Calculated properties

CaF2 (Fm-3m), Pb on Ca's site by DD-RSH-CAM → nearest-neighbor Pb-F distance (charge state -3) 2.50 angstrom, displacement of Pb from the lattice site in charge state -3 0.72 angstrom, nearest-neighbor Pb-F distance (charge state -4) 3.05 angstrom, displacement of Pb from the lattice site in charge state -4 0.75 angstrom